We ran r2SCAN meta-GGA on GaAgOS (space group P21/c) and found that its enthalpy of formation is -1.03 eV atom⁻¹.